{"compound": "orthorhombic rubidium sodium lithium oxide (RbNaLi2O2)", "space_group": "Pmn21", "system": "(100) facet, 3.4 Å slab", "method": "HSE06@PBE", "ionization potential [eV]": 4.1}
{"compound": "orthorhombic titanium tin sulfide (TiSnS4)", "space_group": "Imma", "system": "(110) facet, 10.0 Å slab", "method": "DFT-HSE06", "ionization potential [eV]": 6.8}
{"compound": "rhombohedral GeBiSbTe4", "space_group": "R3m", "system": "two-dimensional structure, layer count 2", "method": "rev-vdW-DF2", "remark": "doubtful", "ionization potential [eV]": 4.9}
{"compound": "ferroelectric LN(11-20) surface", "system": "10.3 Å slab", "method": "DFT-PBE", "ionization potential [eV]": 7.0}
{"compound": "tetragonal tin lead oxide (SnPbO2)", "space_group": "P4/nmm", "system": "two-dimensional structure, thickness 1 layer", "method": "DFT (LDA)", "remark": "doubtful", "ionization potential [eV]": 4.6}
{"compound": "rock-salt cesium chloride(110) surface", "space_group": "Fm-3m", "system": "12.2 Å slab", "method": "r²SCAN+rVV10", "ionization potential [eV]": 5.8, "measured": "CsCl (Pm-3m): ionisation energy 7.71 eV (photoelectric threshold)"}
{"compound": "wurtzite GaAs", "space_group": "P63mc", "system": "(10-10) surface, 3.5 Å film", "method": "rSCAN", "ionization potential [eV]": 5.6, "measured": "GaAs (F-43m): ionisation energy 5.5 eV (photoemission threshold)"}
{"compound": "MoCoSi", "space_group": "F-43m", "system": "(110) surface, 7.8 Å film", "method": "DFT-PBE", "ionization potential [eV]": 4.8}
{"compound": "HfSSe", "space_group": "Cm", "system": "sheet, 1 layer", "method": "DFT (LDA)", "remark": "doubtful", "ionization potential [eV]": 6.0}
{"compound": "WMoTe4", "space_group": "Cm", "system": "sheet, 4 layers", "method": "DFT (LDA)", "remark": "doubtful", "ionization potential [eV]": 5.1}
{"compound": "perovskite barium zirconium sulfide(100) surface", "space_group": "Pnma", "system": "10.8 Å slab", "method": "AM05", "ionization potential [eV]": 5.6}
{"compound": "rhombohedral Al4GaP4As(11-20) surface", "space_group": "R3m", "system": "7.8 Å slab", "method": "DFT-PBEsol", "remark": "doubtful: the cell isn't fully relaxed", "ionization potential [eV]": 5.6}
{"compound": "MgHgS2", "space_group": "R3m", "system": "(11-20) surface, 8.1 Å film", "method": "PBEsol+D3(BJ)", "ionization potential [eV]": 6.2}
{"compound": "sphalerite-type cadmium telluride(110) surface", "system": "11.7 Å slab", "method": "PW91", "ionization potential [eV]": 5.3, "measured": "ionisation energy 5.78 eV ((110) face, photothreshold)"}
{"compound": "magnesia", "system": "(001)-oriented film, approximately 8 Å thick, with Zn on the outermost Mg sites", "method": "LDA+U", "ionization potential [eV]": 5.3}
{"compound": "trigonal ordered InP0.5As0.5(11-20) surface", "space_group": "P3m1", "system": "6.3 Å slab", "method": "DFT (LDA)", "ionization potential [eV]": 5.5}
{"compound": "ZnO", "space_group": "P42/mnm", "system": "(100) surface, 5.5 Å film", "method": "DFT-PBEsol", "ionization potential [eV]": 5.4, "measured": "ZnO (P63mc): ionisation energy 7.82 eV (photoemission threshold)"}
{"compound": "trigonal Sn3SeTe2(11-20) surface", "space_group": "P-3m1", "system": "8.9 Å slab", "method": "DFT-r2SCAN", "ionization potential [eV]": 4.7}
{"compound": "alpha-cristobalite silicon dioxide(001) surface", "system": "8.8 Å slab", "method": "DFT-r2SCAN", "ionization potential [eV]": 8.5, "measured": "SiO2 (amorphous): ionisation energy 9.4 eV"}
{"compound": "tetragonal cesium hydrogen difluoride(100) surface", "system": "12.2 Å slab", "method": "DFT-PBEsol", "ionization potential [eV]": 7.5}
{"compound": "zinc-blende iron mononitride(110) surface", "space_group": "F-43m", "system": "6.0 Å slab", "method": "DFT-r2SCAN", "remark": "doubtful", "ionization potential [eV]": 5.3}
{"compound": "rhombohedral AlGaPSb(11-20) surface", "space_group": "R3m", "system": "6.2 Å slab", "method": "DFT-PBEsol", "ionization potential [eV]": 5.1}
{"compound": "rhombohedral strontium lead telluride (SrPbTe2)", "space_group": "R-3m", "system": "(11-20) facet, 4.7 Å slab", "method": "DFT-PBE", "ionization potential [eV]": 4.9}
{"compound": "monoclinic copper indium aluminum oxide (Cu2InAlO4)", "space_group": "C2/m", "system": "(010) facet, 7.6 Å slab", "method": "DFT-PBEsol", "ionization potential [eV]": 4.6}
{"compound": "CdZnCl4", "space_group": "C2/m", "system": "sheet, 1 layer", "method": "HSE06@PBE", "ionization potential [eV]": 8.8}
{"compound": "monoclinic ordered GaAs0.25Sb0.75(010) surface", "space_group": "Cm", "system": "4.3 Å slab", "method": "DFT-r2SCAN", "ionization potential [eV]": 5.1}
{"compound": "tetragonal ordered NaBr0.5Cl0.5(110) surface", "space_group": "P4/mmm", "system": "8.7 Å slab", "method": "PBE+D3", "ionization potential [eV]": 6.7}
{"compound": "Al2CO", "space_group": "P-6m2", "system": "(11-20) surface, 6.9 Å film", "method": "HSE06@PBE", "ionization potential [eV]": 5.9}
{"compound": "BiScSb2Te6", "system": "two-dimensional structure", "method": "DFT-HSE06", "remark": "doubtful", "ionization potential [eV]": 5.1}
{"compound": "BiSbTe3", "space_group": "R3m", "system": "sheet, 3 layers", "method": "HSE06@PBE", "remark": "doubtful", "ionization potential [eV]": 4.9}
{"compound": "rhombohedral MoSTe", "space_group": "R3m", "system": "two-dimensional structure, layer count 2", "method": "DFT (LDA)", "remark": "doubtful", "ionization potential [eV]": 3.7}
{"compound": "Al8Te4Se3S", "system": "two-dimensional structure", "method": "DFT (LDA)", "remark": "doubtful", "ionization potential [eV]": 5.3}